Simulation summary

4H-CSi, complex of a Ga dopant on a Si site and a Sc dopant on a Si site (Ga_{Si}–Sc_{Si}), lowest formation energy configuration for each q by hybrid DFT (HSE06) (remark: not checked against measurements) → change in defect formation energy at -1.5% volumetric strain under hydrostatic deformation, charge state -1, Fermi level at the VBM 297 meV, change in defect formation energy at +1.5% volumetric strain under hydrostatic deformation, charge state -1, Fermi level at the VBM -292 meV, formation enthalpy change of the defect in charge state -1 with -2% equibiaxial strain in the (001) plane, Fermi energy at the valence-band edge 763 meV, formation enthalpy change of the defect in charge state -1 with +2% equibiaxial strain in the (001) plane, Fermi energy at the valence-band edge -956 meV, formation enthalpy change of the defect in charge state -1 with uniaxial loading along [100] to -1% strain, preferred orientation, Fermi energy at the valence-band edge 91 meV, formation enthalpy change of the defect in charge state -1 with uniaxial loading along [100] to +1% strain, preferred orientation, Fermi energy at the valence-band edge -217 meV